DFT results

PBE gives ordered Ba$_{0.25}$Ca$_{0.75}$FCl (I4mm) a mean electronic dielectric constant ε$_{∞}$ of 2.987, a n$_{∞}$ (orientational average) of 1.728 and a birefringence (n$_{e}$ − n$_{o}$) of -0.030. r²SCAN gives InAl$_{2}$P$_{2}$As (Imm2) a mean electronic dielectric constant ε$_{∞}$ of 8.411 and a n$_{∞}$ (orientational average) of 2.900. PBEsol gives TiO2 (P63/mmc) a mean electronic dielectric constant ε$_{∞}$ of 3.209, a n$_{∞}$ (orientational average) of 1.791 and a birefringence (n$_{e}$ − n$_{o}$) of 0.008. Measurements on TiO2 (anatase, I41/amd) find a refractive index of 2.55 (visible). Measurements on TiO2 (phase not stated) find a size of the birefringence of 0.287 (single crystal). Measurements on TiO2 (rutile, P42/mnm) find an electronic permittivity of 7.37 (weighted mean over directions). PBE gives B4PN3 (P-43m) a mean electronic dielectric constant ε$_{∞}$ of 6.098, a n$_{∞}$ (orientational average) of 2.469 and a birefringence (n$_{e}$ − n$_{o}$) of 0.000.